When O-vacancy defect in a-InGaZnO4 cooled at 3 K ps⁻¹ (168-atom sample no. 6) is calculated with HISS + transition-state theory with r2SCAN prefactors (remark: a learned potential made the glass; not checked against measurements), the log10 of the effective defect diffusivity in cm²/s at 100 °C, Fermi level at the conduction band minimum, including trapping at charge 0 is -26.2, the log10 of the effective defect diffusivity in cm²/s at 200 °C, Fermi level at the conduction band minimum, including trapping at charge 0 is -21.0, the log10 of the effective defect diffusivity in cm²/s at 300 °C, Fermi level at the conduction band minimum, including trapping at charge 0 is -17.6 and the log10 of the effective defect diffusivity in cm²/s at 400 °C, Fermi level at the conduction band minimum, including trapping at charge 0 is -15.3.
When vacant O site in amorphous In–Ga–Zn oxide (In:Ga:Zn = 2:1:1) (171-atom sample no. 5) is calculated with HSE06 + transition-state theory with r2SCAN prefactors (remark: a learned potential made the glass; not checked against measurements), the log D (base 10, D in cm²/s) for the +2 charge state at 100 °C is -21.5, the log D (base 10, D in cm²/s) for the +2 charge state at 200 °C is -17.3, the log D (base 10, D in cm²/s) for the +2 charge state at 300 °C is -14.6 and the log D (base 10, D in cm²/s) for the +2 charge state at 400 °C is -12.7.
We ran HISS + transition-state theory with r2SCAN prefactors on an O vacancy in amorphous In-Ga-Zn oxide (In:Ga:Zn = 1:4:1) (174-atom sample no. 2) (remark: a learned potential made the glass; not checked against measurements) and found that its log10 of the effective defect diffusivity in cm²/s at 100 °C, Fermi level at the conduction band minimum, including trapping at charge 0 is -32.1, its log10 of the effective defect diffusivity in cm²/s at 200 °C, Fermi level at the conduction band minimum, including trapping at charge 0 is -25.5, its log10 of the effective defect diffusivity in cm²/s at 300 °C, Fermi level at the conduction band minimum, including trapping at charge 0 is -21.2 and its log10 of the effective defect diffusivity in cm²/s at 400 °C, Fermi level at the conduction band minimum, including trapping at charge 0 is -18.1.
When interstitial H in amorphous In-Ga-Zn oxide (In:Ga:Zn = 1:2:1) (171-atom sample no. 6) is calculated with DD-PBE0 + transition-state theory with r2SCAN prefactors (remark: a learned potential made the glass; the activation energy is too high, to judge by measurements), the log10 of the effective defect diffusivity in cm²/s at 300 °C, Fermi level at the conduction band minimum, including trapping at charge -1 is -12.6 and the log10 of the effective defect diffusivity in cm²/s at 400 °C, Fermi level at the conduction band minimum, including trapping at charge -1 is -11.0.
When vacant O site in amorphous In–Ga–Zn oxide (In:Ga:Zn = 3:1:1) (168-atom sample no. 3) is calculated with HSE06 + transition-state theory with r2SCAN prefactors (remark: a learned potential made the glass; not checked against measurements; the highest saddle's energy is only estimated), the log D (base 10, D in cm²/s) for the +2 charge state at 100 °C is -19.7, the log D (base 10, D in cm²/s) for the +2 charge state at 200 °C is -15.7, the log D (base 10, D in cm²/s) for the +2 charge state at 300 °C is -13.1 and the log D (base 10, D in cm²/s) for the +2 charge state at 400 °C is -11.4.
When a-Ga-Zn-O (Ga:Zn = 1:2) containing an H_i defect (156-atom sample no. 1) is calculated with HSE06 (relaxed in HSE06) + transition-state theory with r2SCAN prefactors (remark: a learned potential made the glass; the activation energy is too high, to judge by measurements), the log10 of the effective defect diffusivity in cm²/s at 100 °C, Fermi level at the conduction band minimum, including trapping at charge -1 is -18.2, the log10 of the effective defect diffusivity in cm²/s at 200 °C, Fermi level at the conduction band minimum, including trapping at charge -1 is -14.8, the log10 of the effective defect diffusivity in cm²/s at 300 °C, Fermi level at the conduction band minimum, including trapping at charge -1 is -12.5 and the log10 of the effective defect diffusivity in cm²/s at 400 °C, Fermi level at the conduction band minimum, including trapping at charge -1 is -11.0.
When H interstitial in amorphous In-Ga-Zn-O (In:Ga:Zn = 2:3:1) (174-atom sample no. 5) is calculated with HSE06 + transition-state theory with r2SCAN prefactors (remark: a learned potential made the glass; the activation energy is too high, to judge by measurements), the log D (base 10, D in cm²/s) for the +1 charge state at 100 °C is -22.3, the log D (base 10, D in cm²/s) for the +1 charge state at 200 °C is -17.8, the log D (base 10, D in cm²/s) for the +1 charge state at 300 °C is -14.9 and the log D (base 10, D in cm²/s) for the +1 charge state at 400 °C is -12.9.
We ran HISS + transition-state theory with r2SCAN prefactors on H interstitial in amorphous In-Ga-Zn-O (In:Ga:Zn = 10:1:1) (177-atom sample no. 6) (remark: a learned potential made the glass; the activation energy is too high, to judge by measurements) and found that its log D (base 10, D in cm²/s) for the +1 charge state at 100 °C is -21.5, its log D (base 10, D in cm²/s) for the +1 charge state at 200 °C is -16.6, its log D (base 10, D in cm²/s) for the +1 charge state at 300 °C is -13.5 and its log D (base 10, D in cm²/s) for the +1 charge state at 400 °C is -11.5.